DFT results

| compound | space group | system | theory | remark | result |
|---|---|---|---|---|---|
| rhombohedral AgGaPt2Sc4 | R-3m | - | DFT-r2SCAN | - | gallium 4s occupation number per atom 1.3; gallium 4s band centre (filled states only, Fermi level at zero) -6.67 eV; gallium 4p occupation number per atom 2.7; gallium 4p band centre (filled states only, Fermi level at zero) -2.58 eV |
| orthorhombic CaCoN4Nb2 | Cmcm | - | DFT-r2SCAN | - | mean Ca Bader volume 11.0 Å³; mean Co Bader volume 9.1 Å³; mean Nb Bader volume 10.5 Å³; mean N Bader volume 12.1 Å³ |
| rhombohedral ordered Sn0.5Ge0.5Sb | R-3m | - | r2SCAN+rVV10 | - | imaginary part of the interband dielectric function at 3 eV 4.9; imaginary part of the interband dielectric function at 5 eV 1.4 |
| Ba2Ni2Si | R-3m | - | r2SCAN+rVV10 | - | net spin moment 0.19 μB per atom |
| tetragonal Mg2RhZr | I4/mmm | - | DFT-r2SCAN | - | σ_abs/V for a small spherical nanoparticle in water at λ = 400–700 nm 17 μm²/μm³; σ_abs/V for a small spherical nanoparticle in water at λ = 700–1350 nm 5.2 μm²/μm³ |
| rhombohedral Ba2NdO6Sb | R-3 | - | GW (G₀W₀@r2SCAN) | 4f levels left out | computed minimum vertical gap between the valence and conduction bands 6.39 eV; quasiparticle residue at the top of the valence band 0.77; CBM quasiparticle weight Z 0.83; computed band-gap energy (incl. SOC) 6.33 eV; computed lowest direct bandgap including spin-orbit interaction 6.39 eV |
| triclinic (C6H6O2)(C10H2N4) | P-1 | - | r2SCAN+rVV10 | - | elastic modulus c24 -2.4 GPa; elastic modulus c25 2.1 GPa; elastic modulus c26 1.2 GPa; elastic modulus c34 3.3 GPa; elastic modulus c35 -4.8 GPa; elastic modulus c36 1.3 GPa |
| La8Ir3Pt2 | P-1 | 193Ir Mössbauer spectrum | DFT-r2SCAN | - | average isomer shift relative to Ir metal 3.19 mm/s |
| Ti4Co2Ga5 | P2/m | - | DFT-r2SCAN | - | elastic modulus c44 94.1 GPa; elastic modulus c55 70.7 GPa; elastic modulus c66 95.4 GPa; elastic modulus c15 -21.2 GPa; elastic modulus c25 5.9 GPa; elastic modulus c35 9.8 GPa |
| monoclinic Br5HgKMn | C2/c | - | r2SCAN+U+rVV10 | - | bromine 4p occupation number per atom 5.6; DOS-weighted average of E − E_VBM over occupied Br 4p states -1.57 eV |
| hexagonal AlNiPdZr | P6_3mc | - | DFT-r2SCAN | - | unscreened Drude ħω_p 4.47 eV; lowest unscreened intraband plasma energy over electric-field directions 3.77 eV; lowest plasmon energy 14.08 eV; solar absorptance αs (opaque) 48 %; daylight transmittance of a 10 nm film 26 %; width of the hyperbolic region 0.00 eV |
| Na2PSe2S | C2/m | - | r2SCAN+rVV10 | - | hole effective mass along b 0.77 m_e; effective mass of holes at an angle of 4° to [101] 1.4 m_e; effective mass of holes at an angle of 3° to [10−1] 6.5 m_e |
| monoclinic HoRb2S4Y | P2/m | - | r2SCAN+rVV10 | - | effective electron mass at 5° to the ab-plane normal 0.69 m_e; conduction-band effective mass normal to that direction 0.51 m_e |
| hexagonal Cu6InZn | P-6m2 | - | DFT-r2SCAN | - | principal EFG component Vzz at the Zn site -0.55 ×10²¹ V/m²; zinc electric field gradient (EFG) asymmetry parameter 0.00; absolute value of the nuclear quadrupole coupling constant of zinc 1.62 MHz; frequency of the uppermost Zn NQR line 0.487 MHz; principal EFG component Vzz at the In site 1.16 ×10²¹ V/m²; indium electric field gradient (EFG) asymmetry parameter 0.00 |
| tetragonal IrPt3Zn4 | P4/mmm | - | DFT-r2SCAN | - | real part of the dielectric function at 633 nm -7.8; imaginary part of the dielectric constant at a wavelength of 633 nm 15 |
| orthorhombic Ag5Sr6 | Immm | - | DFT-r2SCAN | - | σ_abs/V for a small spherical nanoparticle in water at λ = 400–700 nm 43 μm²/μm³; σ_abs/V for a small spherical nanoparticle in water at λ = 700–1350 nm 9.2 μm²/μm³ |
| hexagonal AlAuS2 | P6_3/mmc | - | DFT-r2SCAN | - | E above hull 0.0 meV per atom; crystal binding energy relative to isolated atoms 4.09 eV per atom; ρ_calc 6.17 g/cm3; formation energy with SOC -0.846 eV per atom |
| monoclinic HfPd8Sn2 | C2/m | - | DFT-r2SCAN | - | ΔHf -0.58 eV per atom |
| trigonal Ba6InPdPt | P312 | - | DFT-r2SCAN | - | ΔHf -0.48 eV per atom |
| orthorhombic Ba2GdInSe5 | Cmc2_1 | - | r2SCAN+rVV10 shifted to the HSE06 gap | - | n∞ 2.48; electronic part of the relative permittivity (εel) 6.17; refractive index at a wavelength of 589 nm 2.75; static electronic birefringence 0.069; double refraction for 589 nm light 0.112; absorption threshold for vertical transitions at α = 1 μm⁻¹ 2.14 eV |
| tetragonal CuGa3Pd12 | P4/mmm | - | DFT-r2SCAN | - | spectral reflectance R(λ) at 450 nm 59 %; spectral reflectance R(λ) at 550 nm 61 %; spectral reflectance R(λ) at 633 nm 63 %; spectral reflectance R(λ) at 650 nm 64 % |
| cubic F8In3Pa | Pm-3m | - | r2SCAN shifted to the HSE06 gap | - | n∞ 1.93; electronic part of the relative permittivity (εel) 3.73; refractive index at a wavelength of 589 nm 2.07; reciprocal dispersive power 7.2; absorption threshold for vertical transitions at α = 1 μm⁻¹ 3.08 eV; computed energy difference ΔE (absorption onset minus band gap) 0.16 eV |
| rhombohedral Ag3Br8Ce | R-3m | - | r2SCAN+rVV10 | - | net spin moment 0.08 μB per atom |
| cubic B6Cr2Fe21 | Fm-3m | - | DFT-r2SCAN | - | μ_0M_s 1.70 T; spin polarisation P(EF) -19 % |
| tetragonal CuGa5Ru4 | P4/mmm | - | DFT-r2SCAN | - | Ru 4d partial density of states at the Fermi level per eV per Ru atom 1.15; Cu 3d partial density of states at the Fermi level per eV per Cu atom 0.11; Ga 4s partial density of states at the Fermi level per eV per Ga atom 0.033; Ga 4p partial density of states at the Fermi level per eV per Ga atom 0.16 |
| rhombohedral CePu3Rb4S8 | R-3m | - | r2SCAN+rVV10 | - | rubidium 4p occupation number per atom 6.0; DOS-weighted average of E − E_VBM over occupied Rb 4p states -11.91 eV; cerium 5d occupation number per atom 1.7; cerium 4f occupation number per atom 1.2; DOS-weighted average of E − E_VBM over occupied Ce 4f states -0.31 eV; plutonium 6d occupation number per atom 2.0 |
| monoclinic B2CdF10Xe | P2_1/c | - | r2SCAN+rVV10 shifted to the HSE06 gap | - | n∞ 1.51; electronic part of the relative permittivity (εel) 2.27; refractive index at a wavelength of 589 nm 1.52; static electronic birefringence 0.135; double refraction for 589 nm light 0.148; reciprocal dispersive power 51 |
| Rh2ZrGa | Fm-3m | - | DFT-r2SCAN | - | imaginary part of the interband dielectric function at 3 eV 19; imaginary part of the interband dielectric function at 5 eV 14 |
| SrCaCu2 | R3m | - | r2SCAN+rVV10 | - | spectral reflectance R(λ) at 450 nm 49 %; spectral reflectance R(λ) at 550 nm 66 %; spectral reflectance R(λ) at 633 nm 74 %; spectral reflectance R(λ) at 650 nm 74 % |
| orthorhombic As4La5Te | Immm | - | r2SCAN+rVV10 | - | computed band-gap energy (incl. SOC) 0.00 eV |
| cubic F6Fr2LaRb | Fm-3m | - | r2SCAN + spin-orbit coupling | - | spin-orbit split-off energy 0.29 eV; valence-band spin-splitting energy 0.00 meV; spin-splitting parameter α of the valence band 0.00 eV Å; spin-splitting energy ΔE (CB) 0.00 meV; conduction-band spin-splitting constant α 0.00 eV Å |
| orthorhombic GaInSnY | Pmmm | - | DFT-r2SCAN | - | unscreened Drude ħω_p 6.39 eV; lowest unscreened intraband plasma energy over electric-field directions 5.90 eV; lowest plasmon energy 13.29 eV; localized surface plasmon resonance quality factor −ε1/ε2 at 633 nm 0.47; solar absorptance αs (opaque) 28 %; daylight transmittance of a 10 nm film 16 % |